DFT results

HSE06 run on Lu5ScWO12 in P1, on the lattice of YLu5WO12 finished: calculated electronic band gap = 4.5 eV
PET-MAD-S 1.6 (machine-learned potential) run on tetragonal HfTa2Mo3C6 in P4/mmm finished: minimum optical phonon frequency ω_min at the Γ point (imaginary modes negative) = -78.19 cm-1
HSE06 run on monoclinic Mg2Sn2P3As in C2, (001) biaxial strain, ε = +2.25% finished: cell length a = 13.30 Å, lattice parameter b = 6.059 Å, length of lattice vector c = 5.855 Å, crystal density = 3.594 g/cm3, average nearest-neighbor distance ⟨dNN⟩ = 2.553 Å, shortest As–X distance (X in the first shell) = 2.605 Å
PBEsol run on monoclinic Hg2MgSTe2 in Cm finished: compression modulus = 44 GPa
HSE06 run on rhombohedral CaAl2B2O7 in R32, pressure: 2 GPa finished: cell volume per atom = 13 Å3/atom
SevenNet-0+D3(BJ) (machine-learned potential) run on rhombohedral LiIn2NbO6 in R3 finished: Hill-averaged shear modulus GH = 37.73 GPa, Hill-averaged Young's modulus = 98.40 GPa, elastic tensor component C11 = 166.5 GPa, elastic tensor component C12 = 80.32 GPa, elastic tensor component C13 = 44.99 GPa, elastic tensor component C33 = 109.5 GPa
LDA run on Ta2CoAl3 in R-3m, at 7.5 GPa finished: cell volume per atom = 14 Å3/atom
PET-OMat-S (machine-learned potential) run on La2SnSi3Sb2 in Fmmm finished: heat of formation = -0.3 eV per atom
PBEsol run on NbTaB2 in Pmc21 finished: intrinsic resistivity at 300 K = 11 μΩ·cm
HISS run on rhombohedral InAl4SbAs4 in R3m finished: calculated Eg^dir = 1.691 eV
TM run on tetragonal Ca2PtPd in P4/mmm finished: heat of formation = -0.6 eV per atom
r²SCAN run on rhombohedral NiZrO3 in R-3, (10-10) biaxial strain, ε = +1.5% (remark: without LO-TO splitting) finished: highest Γ-point phonon frequency = 653 cm-1
PET-OMat-S (machine-learned potential) run on CaYSb in P4/nmm finished: cell volume per atom = 30 Å3/atom
rVV10 run on trigonal Bi4S3OCl4 in P3m1 (remark: without LO-TO splitting) finished: highest Γ-point phonon frequency = 327 cm-1
PBEsol run on tetragonal YFe2Ga2C in P4/mmm, (001) biaxial strain, ε = +3% finished: D(E) averaged from about 0.2 eV below to about 0.2 eV above EF = 0.822 states/eV per atom, strain energy Es = 28.42 meV atom⁻¹, average in-plane normal stress (+ tensile, − compressive) = 10.62 GPa
MS-PBEl run on trigonal NbMo3S2Se6 in P3m1 finished: D(E) averaged from about 0.4 eV below to about 0.4 eV above EF = 0.213 states/eV per atom
OFR2 run on orthorhombic CaCu2Si2N in Fmmm finished: calculated electronic band gap = 0.0 eV
HSE06 run on tetragonal NbRuNiAl in I-4m2, pressure: 4 GPa finished: D(E) averaged from about 0.2 eV below to about 0.2 eV above EF = 0.107 states/eV per atom
rVV10 run on Sn2As2Te5 in P-3m1, +1% biaxial strain in the (0001) plane finished: cell volume per atom = 32 Å3/atom
PET-MAD-S 1.6 (machine-learned potential) run on cubic Ra2LaPO6 in Fm-3m finished: cell volume per atom = 14 Å3/atom
SOGGA run on trigonal Cd2Hg4STe5 in P3m1, +0.5% [1-100] uniaxial strain (remark: without LO-TO splitting) finished: highest Γ-point phonon frequency = 264 cm-1
r²SCAN run on rhombohedral LaYSeP in R3m finished: basal-plane ρe-ph at 300 K = 18.79 μΩ·cm, c-axis ρe-ph at 300 K = 24.36 μΩ·cm, λep = 0.272, electronic MFP λe (T = 300 K) = 9.766 nm
r²SCAN run on tetragonal MgZnGe2As4 in I-4 finished: heat of formation = -0.3 eV per atom
HISS run on orthorhombic CaCd2Zn2Te5 in Imm2 finished: calculated Eg^dir = 2.235 eV